| Formula | Case | Theory | Remark | Result |
|---|---|---|---|---|
| amorphous HfO<sub>2</sub> with 6.7 OH per nm², carrying the product of O-H* + MoOF<sub>4</sub> → O-MoOF<sub>3</sub>* + HF | reaction MoOF3* + H2 → MoHOF2* + HF, A = 1.19 nm² per cell | rev-vdW-DF2//r2SCAN+rVV10 | not checked against measurements; one patch of a glass that a learned potential made; the precursor's own reaction is doubtful | final-state energy with products adsorbed, relative to reactants at infinite separation 0.88 eV; reaction energy from the separated reactants to the separated products 1.35 eV; byproduct desorption energy, E<sub>des</sub> 0.47 eV |
| a-SiO<sub>2</sub> in the dried state (surface concentration of free OH: 1.4/nm²) with Si sites that are strained and exposed | reaction O-H* + Hf(MeCp)2Me(OMe) → O-Hf(MeCp)2(OMe)* + CH4 (Hf(MeCp)2Me(OMe) = methoxo(methyl)bis(methylcyclopentadienyl)hafnium), A = 1.45 nm² per cell | r2SCAN+rVV10 | not checked against measurements; one patch of a glass that a learned potential made; the slab has a lower form | final-state energy with products adsorbed, relative to reactants at infinite separation -2.64 eV; reaction energy from the separated reactants to the separated products -2.50 eV; ΔE<sub>rxn</sub> (separated reactants → separated products, surface annealed) -2.68 eV; byproduct desorption energy, E<sub>des</sub> 0.14 eV |